Simulation summary

Crystal	Symmetry	System	Theory	Remark	Result
amorphous ternary oxide containing gallium and zinc in a mole ratio of 5 to 1	-	Ga atom (bonded to 4 O; 3.55 Å from the defect) at an O vacancy (charge +2; the missing O was bonded to 3 Ga; nearest metals Ga at 2.0 Å, Ga at 2.2 Å, Ga at 2.2 Å, Ga at 3.1 Å and Ga at 3.6 Å)	r²SCAN	not checked against measurements; a learned potential made the glass; without the cell's charged background, about 0.2 eV higher per unit of positive charge; with the core hole its sign may differ	initial-state Ga 1s binding-energy shift (relative to its element's mean in the defect-free film) 0.43 eV; initial-state Ga 1s binding-energy shift (relative to the same atom without the defect) 0.29 eV
amorphous Ga2O3	-	O atom (bonded to 3 Ga; 3.52 Å from the defect) at interstitial H (charge -1; as a hydroxyl; nearest metals Ga at 2.4 Å, Ga at 2.4 Å, Ga at 2.6 Å, Ga at 2.6 Å and Ga at 2.6 Å)	LAK on r2SCAN geometries	such values missed their lab check; a learned potential made the glass; metals trap two of the electrons; includes a lasting rearrangement of the glass	quadrupole coupling C_Q of ¹⁷O 6.33 MHz
TiSi (titanium monosilicide)	Pnma	interstitial He (He_{i}) diffusion, along [010], the fastest diffusion direction	r2SCAN+rVV10 + harmonic transition-state theory on rescaled r2SCAN geometries and vibrations	not checked against measurements	log10 of the diffusivity in m²/s (100 °C) -11.9; log10 of the diffusivity in m²/s (400 °C) -9.7; log10 of the diffusivity in m²/s (800 °C) -8.7; activation energy of diffusion (Arrhenius slope at 400 °C) 0.36 eV; log10 of the diffusion prefactor D0 in m²/s (400 °C) -7.0
CH3 adsorbed on Ir(111) precovered with 9.7 O per nm²	-	1.03 nm² cell	optB88-vdW//rev-vdW-DF2	the same calculation in rev-vdW-DF2 missed its lab check on clean surfaces; the layer rearranges into a higher form than its reference, and a lower one may exist; the search may have missed a lower arrangement of the layer	adsorption energy (negative if bound) -1.86 eV; change in adsorption energy from the clean surface (positive if weaker) 0.34 eV
reaction H2* → 2 H* on Ru/Si-terminated CsCl-type RuSi(110) precovered with 6.2 P per nm²	-	A = 0.97 nm²	optB88-vdW//rev-vdW-DF2	not checked against measurements	reaction energy (each species adsorbed separately) 0.07 eV
Cl elimination from adsorbed cyclo[CH(SiCl3)CHCHCHCH] to cyclo[CH(SiCl2)CHCHCHCH]* and Cl* on the C54-TiSi2(131) surface terminated by both Si and Ti (axes a < b < c)	-	-	r2SCAN+rVV10//rev-vdW-DF2	the same calculation in rev-vdW-DF2 missed its lab check	activation barrier from the adsorbed reactant 0.50 eV; energy of the transition state relative to the gas-phase reactant -1.41 eV
MgO (magnesium oxide)	-	interstitial He (He_{i}) diffusion, path: the lowest for long-range travel, charge 0	r²SCAN	not checked against measurements	lowest principal value of the saddle's elastic dipole less the ground state's orientation average (positive if it expands the crystal) -5.9 eV; middle principal value of the saddle's elastic dipole less the ground state's orientation average (positive if it expands the crystal) 4.1 eV; highest principal value of the saddle's elastic dipole less the ground state's orientation average (positive if it expands the crystal) 11.9 eV
h-boron nitride	P63/mmc	B-on-N antisite, at the measured lattice, charge +1, spin 1/2, about C1 symmetry, nucleus: B with 2 N at 1.41 to 1.44 Å and 1 B at 1.83 Å, 1.83 Å from the atom with the most spin	HSE06	the state is in doubt; in a test radical the isotropic part was over 25% off the all-electron value	isotropic ¹¹B hyperfine coupling a 124 MHz; axial ¹¹B hyperfine coupling b (A∥ = a + 2b) 17.1 MHz
*PF2O → *PFO + *F over Pt(111)	-	-	harmonic transition-state theory on optB88-vdW//rev-vdW-DF2	the same calculation in rev-vdW-DF2 missed its lab check on barriers	log10 of the forward rate constant in s⁻¹ (200 °C) -4.8; log10 of the forward rate constant in s⁻¹ (300 °C) -1.8; log10 of the forward rate constant in s⁻¹ (400 °C) 0.4; log10 of the backward rate constant in s⁻¹ (300 °C, per site at unit coverages) 7.3
wurtzite GaN with Ca on 16.7% of the cation sites and Zr on 16.7% of the cation sites	-	(0001) film at 0% biaxial strain, one quasi-random Ga32Ca8Zr8N48 cell	r2SCAN+rVV10	not checked against measurements	longitudinal sound speed along c at open circuit 6.63 km/s
amorphous phase of In-Ga-Zn-O with 4:1:1 cation stoichiometry	-	In atom (bonded to 6 O; 3.07 Å from the defect) at an O vacancy holding one H (charge -1; as H on metal; the missing O was bonded to 3 In; nearest metals In at 1.4 Å, In at 2.2 Å, In at 2.6 Å, In at 3.6 Å and Ga at 3.8 Å)	r²SCAN	such values missed their lab check, which had only other elements; a learned potential made the glass; metals trap two of the electrons, and in HSE06 such forms are almost never as stable as charge +1; includes a lasting rearrangement of the glass	quadrupole coupling C_Q of ¹¹⁵In 234 MHz; field-gradient asymmetry η 0.34
reaction Al(C2H5)(EtCp)* → Al(C2H5)* + (EtCp)* on Al-terminated Ni2Al3(10-11)	-	-	rev-vdW-DF2	the saddle has no imaginary mode on a rigid slab; the barrier may be too low, as DFT didn't follow the whole path	Al-C distance in the transition state (breaking bond) 2.58 Å; net Bader charge on the adsorbate in the transition state -1.70 e; zero-point correction to the forward barrier -0.01 eV
hydrogenated amorphous silicon carbonitride (SiCN:H) with 21% H (modelled as Si46N32C26H28)	-	reaction Si-N + HCl → Si-Cl + H-N of one molecule with one Si-N bond, at one 1.79 Å bond picked for a low product, with the attacked Si bonded to 1 H and 3 N, and the leaving N to 3 Si at angles of 89° and 120° to the bond, with the molecule beside it, before it reacts	r2SCAN+rVV10	the glass is a bond-switching model	Bader charge of the attacked Si 2.97 e; Bader charge of the leaving N -2.31 e; Bader charge of the molecule's Cl -0.48 e; Bader charge of the transferred H 0.40 e
ordered Hf0.5Zr0.5O2	Pc	defect pair of substitutional W on the Hf site and substitutional Mg on the Hf site, polar orthorhombic phase, Hf and Zr in alternate (001) planes, charge -1, spin 1/2, about C1 symmetry, nucleus: Mg with 6 O at 2.07 to 2.26 Å, part of the defect, 3.64 Å from the atom with the most spin	PBEsol on HSE06 geometries	-	net spin on the atom (in its Voronoi cell) 0.000 electrons
elementary step Ni(CH2CHCH2)2* → Ni(CH2CHCH2)(CH2CHCH)* + H* on NiAl(110) (Al/Ni termination, C2H5 precoverage 5.3 nm⁻²)	-	A = 0.94 nm²	rev-vdW-DF2	the layer has a lower arrangement that the search missed; the layer rearranges into a higher form than its reference, and a lower one may exist	C-H distance in the transition state (breaking bond) 1.71 Å; magnitude of the transition state's imaginary frequency (rigid slab) 703 cm-1; net Bader charge on the adsorbate in the transition state -1.19 e; zero-point correction to the forward barrier -0.17 eV
GaN (gallium nitride)	-	defect pair of a vacancy on the Ga sublattice and substitutional Cd on the Ga site, overall spin moment 2 μB when the defect charge is +2, 1 μB when it is +1	DD-r2SCAN	the same atoms are lower as another defect	mass-weighted displacement ΔQ between the charge states (+2/+1) 2.05 amu^½ Å; largest displacement of an atom between the charge states (+2/+1) 0.20 Å